Calculated properties

Within r2SCAN+rVV10 shifted to the HSE06 gap, C$_4$H$_{12}$ClP (P6$_3$mc) is found to have an onset of direct absorption at 1 per μm of 6.33 eV, a calculated onset above band gap of 0.11 eV, an onset of direct absorption at 10 per μm of 6.85 eV, a direct absorption at 589 nm of 0.00 per μm and an efficiency of an ideal solar cell 0.5 μm thick by direct absorption of 0.0 %.
Within r2SCAN meta-GGA, LaYO$_3$ (Ibca) is found to have an electron effective mass of 0.64 electron masses.
Within r2SCAN+U shifted to the HSE06 gap, NaCeIn$_2$I$_6$ (R3) is found to have a refractive index at 589 nm (across c) of 2.07 and a refractive index at 589 nm (along c) of 2.03.
Within r2SCAN meta-GGA, HoNi2B2 (No. 15) is found to have an electrons per atom (filled shells, Ho 5d) of 2.1, a band centre from the Fermi level (filled shells, Ho 5d) of -3.22 eV, an electrons per atom (filled shells, Ni 3d) of 8.7, a band centre from the Fermi level (filled shells, Ni 3d) of -2.76 eV, an electrons per atom (filled shells, B 2p) of 2.7 and a band centre from the Fermi level (filled shells, B 2p) of -4.19 eV.
Within r2SCAN meta-GGA, Sr3Ga2Si4 (C2/m) is found to have a colour CIELAB (L*) of 74, a colour CIELAB (a*) of 0.00, a colour CIELAB (b*) of -2 and a colour CIELAB (C*) of 2.
Y$_2$HfAs$_3$ (I4/mmm) was studied in r2SCAN meta-GGA, where its resistivity times mean free path along worst axis equals 22.6 ×10⁻¹⁶ Ω m².
Within r2SCAN meta-GGA, Rb$_3$Co(CN)$_6$ (P2$_1$/c) is found to have an energy above hull of 38 meV/atom, a cohesive energy of 5.32 eV/atom and a density of 2.47 g/cm³.
LaBi$_2$TaO$_7$ (Imma) was studied in r2SCAN meta-GGA, where its electron effective mass equals 0.75 electron masses.
TiFeAl$_2$ (F$\bar{4}$3m) was studied in r2SCAN meta-GGA, where its mean Bader basin volume (Ti) equals 10.8 Å³, its mean Bader basin volume (Fe) equals 18.6 Å³ and its mean Bader basin volume (Al) equals 12.8 Å³.
C16H32CuN14O6 (P-1) was studied in r2SCAN+rVV10, where its formation energy equals -0.29 eV per atom.
Cs2Li2US4 (C2/m) was studied in r2SCAN+rVV10, where its quadrupole coupling size (Li) equals 0.053 MHz and its highest NQR line (Li) equals 0.030 MHz.
Dy$_6$Ni$_2$Ga (Immm) was studied in r2SCAN meta-GGA, where its states at the Fermi level per eV per atom of its element (Dy 5d) equals 0.86, its states at the Fermi level per eV per atom of its element (Ni 3d) equals 0.36, its states at the Fermi level per eV per atom of its element (Ga 4s) equals 0.040 and its states at the Fermi level per eV per atom of its element (Ga 4p) equals 0.32.